First-principles data

The (10-10) surface of MgZnSe2 (P63mc) (10.8 Å film) was studied in LDA, where its ionisation energy equals 6.0 eV.
ζ′-Ag₂Ga was studied in MACE-MPA-0 (machine-learned potential), where its formation energy per atom equals -0.1 eV atom⁻¹.
Within LDA, a sheet of NbMoSe4 (Pmma) (1 layer) (remark: doubtful: it includes the strain energy of another functional's geometry) is found to have a formation energy per atom of -0.7 eV atom⁻¹.
Within PBEsol, a palladium-for-cobalt substitution (PdCo) (site 1 of 2) in LiCo₂ (P6₃/mmc) (1 in 24) is found to have a lattice parameter a of 4.661 Å, a c of 7.684 Å, an average nearest-neighbor distance at the 6-coordinate dopant site of 2.462 Å and a relative change in volume per atom of 1.449 %.
The neutral tungsten self-interstitial (Wᵢ) in WMoSe₂Te₂ (P3m1) (under +2.25% of biaxial strain in the (0001) plane, 24-atom cell) was studied in LDA, where its theoretical electronic gap between occupied and empty levels equals 0.000 eV.
Within LAK, a neutral Si vacancy (next to 3 Co and 1 Ni) in V2CoNiSi2 (R3m) (24-atom cell) is found to have a total spin moment per cell of 0.000 μ_B and a maximum atom-resolved spin moment of 0.002 μ_B.
Cd4Mg3ZnSe3Te5 (Pm) was studied in PBEsol, where its volume per atom equals 31 Å3/atom.
A (110) film of InP (indium(III) phosphide) (about 8 Å thick) was studied in HSE06@PBE, where its ionisation energy equals 5.6 eV.
Within r2SCAN, NiZnS₄ (P2₁/c) is found to have an electronic density of states near the Fermi level (within about 0.4 eV) of 0.465 states/eV per atom.
A (010) film of Sc2Pt3Si2 (about 9 Å thick, with Zr for the outermost Sc) was studied in PBEsol, where its theoretical band-gap energy equals 0.0 eV.
A chlorine-for-sulfur substitution (ClS) in orthorhombic palladium disulfide (Pbca) (1 in 16) was studied in r2SCAN, where its electronic density of states near the Fermi level (within about 0.4 eV) equals 0.219 states/eV per atom.
PtAu₃Ag (P1) was studied in PBEsol, where its volume per atom equals 16 Å3/atom.